DFT results

Compound; Space group; System; Method; First inflection of the C K edge with a whole hole [eV]; First peak of the C K edge with a whole hole [eV]; Cross-section at the first peak of the C K edge with a whole hole [Mb]; Tallest peak of the C K edge with a whole hole [eV]
CAsOF₇; Cm; element: C, hole: whole; r2SCAN, with a whole hole; 290.4; 290.7; 10.643; 290.7